| Compound | Space group | System | Functional | Remark | Mean electron mass [electron masses] |
|---|---|---|---|---|---|
| monoclinic AgSbCl4 | C2/m, monoclinic | - | vdW-DF-cx | - | 0.80 |
| tetragonal SnSi3 | P-4m2, tetragonal | +2% biaxial strain parallel to (110), zero out-of-plane strain | DFT (PBE) | doubtful: the gap is so narrow that the bands may be inverted | 0.27 |
| orthorhombic Zn2CaS2Te | Imm2, orthorhombic | - | DFT (PBE) | - | 0.20 |
| orthorhombic GeSiO4 | Fmmm, orthorhombic | 16 GPa | DFT (PBE) | - | 0.60 |